When kesterite-type Cu₂ZnGeTe₄ (temperature: 300, doping: 20) is calculated with a constant relaxation time in r2SCAN with spin-orbit coupling, the Seebeck coefficient at room temperature and an electron concentration of 10²⁰ cm⁻³ in the constant relaxation time approximation is -63 μV K⁻¹ and the CRTA Seebeck coefficient α at a p-type carrier density of 10²⁰ cm⁻³ and 300 K is 83 μV K⁻¹. We ran a constant relaxation time in r2SCAN with spin-orbit coupling on Sr2Sn (space group Fm-3m) (temperature: 300, doping: 20) and found that its Seebeck coefficient at room temperature and an electron concentration of 10²⁰ cm⁻³ in the constant relaxation time approximation is -143 μV K⁻¹ and its CRTA Seebeck coefficient α at a p-type carrier density of 10²⁰ cm⁻³ and 300 K is 246 μV K⁻¹. We ran a constant relaxation time in r2SCAN with spin-orbit coupling on Ca1 Si1 Sr1 (space group Pnma) (temperature: 300, doping: 20) and found that its Seebeck coefficient at room temperature and an electron concentration of 10²⁰ cm⁻³ in the constant relaxation time approximation is -53 μV K⁻¹ and its CRTA Seebeck coefficient α at a p-type carrier density of 10²⁰ cm⁻³ and 300 K is 192 μV K⁻¹.